PBEsol+D3(BJ) gives a (101)-oriented tetragonal Cu$_{4}$As surface (space group I4/m) (slab thickness = 9.3 Å) a density of electronic states g(E) within roughly 0.2 eV on either side of the Fermi level of 0.256 states/eV per atom. HISS+SOC gives a (110)-oriented tetragonal AuPtTi surface (space group I4mm) (slab thickness = 11.8 Å) a density of electronic states g(E) within roughly 0.2 eV on either side of the Fermi level of 0.362 states/eV per atom. r2SCAN+SOC predicts that the (110) surface of Ti3MoCu2 (space group P4/mmm) (6.7 Å film) has a density of electronic states g(E) within roughly 0.2 eV on either side of the Fermi level of 1.221 states/eV per atom. DFT (LDA) gives a (100)-oriented tetragonal Sn$_{2}$IrRhBa surface (space group P4/nmm) (slab thickness = 9.2 Å) a density of electronic states g(E) within roughly 0.2 eV on either side of the Fermi level of 0.648 states/eV per atom. DFT-HSE06 gives the (001) surface of LaNiGe2 (space group Cmcm) (4.2 Å film) a density of electronic states g(E) within roughly 0.2 eV on either side of the Fermi level of 0.382 states/eV per atom. AM05 gives a (11-20)-oriented rhombohedral Cu$_{2}$NiPd surface (space group R-3m) (slab thickness = 7.8 Å) a density of electronic states g(E) within roughly 0.2 eV on either side of the Fermi level of 0.977 states/eV per atom, a spin polarization near the Fermi level of -44.85 % and a maximum local spin moment of 0.532 μ_B. MS-PBEl gives the (100) surface of CaCu2Al2 (space group P4/nmm) (8.3 Å film) (remark: doubtful) a density of electronic states g(E) within roughly 0.2 eV on either side of the Fermi level of 0.512 states/eV per atom. r2SCAN+rVV10 gives a (001)-cut slab of Ta$_{3}$GeSi$_{5}$ (film thickness ca. 13 Å, {0001} surface in the underlying hexagonal setting) a density of electronic states g(E) within roughly 0.2 eV on either side of the Fermi level of 0.604 states/eV per atom. r2SCAN+SOC predicts that a (111)-oriented cubic Zr$_{2}$Hf$_{6}$N surface (space group Fm-3m) (slab thickness = 20.6 Å) has a density of electronic states g(E) within roughly 0.2 eV on either side of the Fermi level of 1.121 states/eV per atom. MS-B86bl gives a (101)-cut slab of AlCr$_{4}$V (thickness ~8 Å, W replacing the outermost Cr atoms) a density of electronic states g(E) within roughly 0.2 eV on either side of the Fermi level of 0.818 states/eV per atom. DFT-HSE06 gives a (110)-oriented tetragonal Cu$_{2}$Ag$_{3}$ surface (space group P4mm) (slab thickness = 6.1 Å) (remark: doubtful) a density of electronic states g(E) within roughly 0.2 eV on either side of the Fermi level of 0.197 states/eV per atom. SCAN+rVV10 predicts that a (11-20)-oriented rhombohedral MoTa$_{2}$HfC$_{3}$ surface (space group R3m) (slab thickness = 7.8 Å) has a density of electronic states g(E) within roughly 0.2 eV on either side of the Fermi level of 0.554 states/eV per atom. DFT-HSE06 predicts that monoclinic Pt$_{6}$Y$_{2}$Si (space group C2/m) has a density of electronic states g(E) within roughly 0.2 eV on either side of the Fermi level of 0.282 states/eV per atom. DFT-PBEsol gives a (101)-oriented tetragonal Al$_{3}$Cu$_{2}$Ru surface (space group P4/mmm) (slab thickness = 14.2 Å) a density of electronic states g(E) within roughly 0.2 eV on either side of the Fermi level of 0.338 states/eV per atom. DFT-HSE06 predicts that a (100)-oriented tetragonal Pt$_{7}$MnSi$_{2}$ surface (space group I4/mmm) (slab thickness = 5.9 Å) (remark: not the ground state) has a density of electronic states g(E) within roughly 0.2 eV on either side of the Fermi level of 0.321 states/eV per atom, a spin polarization near the Fermi level of 1.77 % and a maximum local spin moment of 4.528 μ_B. SG4 predicts that a (11-20)-oriented NiAs-type NbS surface (slab thickness = 4.9 Å) (remark: doubtful) has a density of electronic states g(E) within roughly 0.2 eV on either side of the Fermi level of 0.880 states/eV per atom. MS-B86bl gives a (110)-cut slab of CoRh (thickness ≈ 9 Å, indexed as {100} in the underlying cubic cell) a density of electronic states g(E) within roughly 0.2 eV on either side of the Fermi level of 1.110 states/eV per atom, a spin polarization near the Fermi level of -15.74 % and a maximum local spin moment of 2.078 μ_B. HISS predicts that trigonal Al$_{5}$Co (space group P-3m1) has a density of electronic states g(E) within roughly 0.2 eV on either side of the Fermi level of 0.330 states/eV per atom. DFT-PBEsol gives a (110)-oriented tetragonal Al$_{5}$Fe$_{3}$ surface (space group P4/mmm) (slab thickness = 8.3 Å) a density of electronic states g(E) within roughly 0.2 eV on either side of the Fermi level of 0.708 states/eV per atom, a spin polarization near the Fermi level of -52.36 % and a maximum local spin moment of 1.732 μ_B. r2SCAN+D3(BJ) gives a free-standing 2D crystal of monoclinic SnTaS$_{4}$ (space group P2$_{1}$/m) (1L) (remark: doubtful) a density of electronic states g(E) within roughly 0.2 eV on either side of the Fermi level of 0.218 states/eV per atom. DFT-r2SCAN predicts that a (001)-oriented orthorhombic Zr$_{6}$NO$_{2}$ surface (space group Pnnm) (slab thickness = 14.6 Å) has a density of electronic states g(E) within roughly 0.2 eV on either side of the Fermi level of 0.577 states/eV per atom. DFT-PBEsol predicts that a (101)-oriented tetragonal GaCo$_{4}$Sc$_{5}$ surface (space group P4/mmm) (slab thickness = 9.2 Å) has a density of electronic states g(E) within roughly 0.2 eV on either side of the Fermi level of 0.707 states/eV per atom and a maximum local spin moment of 0.973 μ_B. DFT-r2SCAN gives a (001)-oriented orthorhombic Cu$_{4}$Ti surface (space group Pnma) (slab thickness = 19.2 Å) a density of electronic states g(E) within roughly 0.2 eV on either side of the Fermi level of 0.486 states/eV per atom. r2SCAN+SOC predicts that the (110) surface of BaSr (space group Fd-3m) (10.1 Å film) (remark: doubtful) has a density of electronic states g(E) within roughly 0.2 eV on either side of the Fermi level of 1.274 states/eV per atom. MS-B86bl predicts that a (001)-oriented orthorhombic PdTiP surface (space group Pnma) (slab thickness = 14.6 Å) has a density of electronic states g(E) within roughly 0.2 eV on either side of the Fermi level of 0.796 states/eV per atom. DFT-PBEsol predicts that a (010)-oriented monoclinic Co$_{2}$NiSe$_{4}$ surface (space group C2/m) (slab thickness = 8.9 Å) has a density of electronic states g(E) within roughly 0.2 eV on either side of the Fermi level of 0.686 states/eV per atom. DFT-HSE06 predicts that a (110)-oriented tetragonal Ga$_{4}$Rh$_{5}$Ta surface (space group P4/mmm) (slab thickness = 8.3 Å) has a density of electronic states g(E) within roughly 0.2 eV on either side of the Fermi level of 0.322 states/eV per atom. DFT-r2SCAN predicts that a (100)-oriented tetragonal PdMgSrSi$_{2}$ surface (space group I-4m2) (slab thickness = 8.5 Å) (remark: doubtful) has a density of electronic states g(E) within roughly 0.2 eV on either side of the Fermi level of 0.427 states/eV per atom. SG4 gives a (110)-oriented tetragonal AlPtY$_{2}$ surface (space group P4/mmm) (slab thickness = 5.0 Å) a density of electronic states g(E) within roughly 0.2 eV on either side of the Fermi level of 1.254 states/eV per atom. DFT-r2SCAN gives a (0001) film of Pt3Au2 (about 12 Å thick ({111} on the underlying cubic axes), with Pd for the outermost Pt) a density of electronic states g(E) within roughly 0.2 eV on either side of the Fermi level of 0.698 states/eV per atom. DFT-PBEsol gives a (100)-oriented tetragonal CoSc$_{2}$Si$_{2}$ surface (space group P4/mbm) (slab thickness = 6.1 Å) a density of electronic states g(E) within roughly 0.2 eV on either side of the Fermi level of 1.014 states/eV per atom. DFT-PBEsol predicts that the (110) surface of Pt2NiAg (space group P4/mmm) (3.9 Å film) has a density of electronic states g(E) within roughly 0.2 eV on either side of the Fermi level of 1.548 states/eV per atom, a spin polarization near the Fermi level of -45.96 % and a maximum local spin moment of 0.808 μ_B.